First-principles data

Crystal & Case & Theory & Remark & IAO partial charge on F in the ground state [e] \\
\hline
Si4O5N2-on-silicon system with (001) substrate orientation & added F atom (bonded to 2 Si at 1.67 to 2.03 Å with an angle of 146°; 0.3 Å into the amorphous Si4O5N2 from the interface) at an O vacancy with added F (charge +1; 0.3 Å into the amorphous Si4O5N2 from the interface) in a stack & HSE06 hybrid DFT & one small model of the interface & -0.48 \\
amorphous SiO2 on monolayer MoS2 & added F atom (bonded to 1 S at 1.57 Å; 0.2 Å into the monolayer MoS2 from the interface) at an S vacancy with added 2 F (charge +2; 1.2 Å into the monolayer MoS2 from the interface) in a stack & HSE06 on HSE06+D3(BJ) geometries & one small model of the interface & -0.40 \\
amorphous Al2O3 on amorphous SiO2 & added F atom (bonded to 1 Si at 1.70 Å and 1 Al at 1.82 Å with an angle of 112°; 0.6 Å into the amorphous Al2O3 from the interface) at an O vacancy with added 2 F (charge 0; 0.2 Å into the amorphous Al2O3 from the interface) in a stack & HSE06 hybrid DFT & one small model of the interface & -0.45 \\